First-principles data

GGA-PBEsol predicts that Al3N2As (space group I-4m2, No. 119) (under biaxial strain of +1.5% in the (001) plane, other dimensions fixed) has a lowest optical phonon frequency at Γ (imaginary shown as negative) of 134.2 cm^-1. GGA-PBEsol gives Sn2Pb3Se2Te3 (space group C2/m, No. 12) a lowest optical phonon frequency at Γ (imaginary shown as negative) of 35.25 cm^-1. PET-OMAD-S (machine-learned potential) predicts that the tungsten titanium tin sulfide WTiSn2S8 (space group C2/m, No. 12) has a lowest optical phonon frequency at Γ (imaginary shown as negative) of 16.95 cm^-1. GGA-PBEsol gives MgLi2SnS4 (space group P-42m) a lowest optical phonon frequency at Γ (imaginary shown as negative) of 97.47 cm^-1. MACE-MPA-0 (machine-learned potential) predicts that the cerium cobalt ruthenium silicide Ce2CoRuSi2 (space group P-4m2, No. 115) has a lowest optical phonon frequency at Γ (imaginary shown as negative) of 77.74 cm^-1. MACE-MPA-0 (machine-learned potential) gives Hf3V2C2N3 (space group R3m) a lowest optical phonon frequency at Γ (imaginary shown as negative) of 73.97 cm^-1. N12 predicts that HfSrTeO6 (space group P312, No. 149) has a lowest optical phonon frequency at Γ (imaginary shown as negative) of 94.62 cm^-1, a one-third of the trace of the high-frequency dielectric tensor of 3.439, a polarization-averaged long-wavelength refractive index of 1.855 and a birefringence n∥ − n⊥ relative to the optic axis of -0.238. PET-OMAD-S+D3(BJ) (machine-learned potential) predicts that C38H40Cl6N6O2S2 (space group P-1, No. 2) (remark: doubtful: the cell isn't fully relaxed) has a lowest optical phonon frequency at Γ (imaginary shown as negative) of 34.79 cm^-1. SevenNet-0 (machine-learned potential) predicts that the iron aluminum germanide FeAlGe (space group I4mm, No. 107) has a lowest optical phonon frequency at Γ (imaginary shown as negative) of 137.8 cm^-1. PET-OMat-S (machine-learned potential) gives intermetallic ZnFeIr2 (space group Fm-3m, No. 225) a lowest optical phonon frequency at Γ (imaginary shown as negative) of 142.3 cm^-1. MACE-MPA-0 (machine-learned potential) predicts that CdPb4Se2Te3 (space group R3m, No. 160) has a lowest optical phonon frequency at Γ (imaginary shown as negative) of 26.44 cm^-1. GGA-PBEsol predicts that WPtGe (space group Pnma) has a lowest optical phonon frequency at Γ (imaginary shown as negative) of 55.69 cm^-1.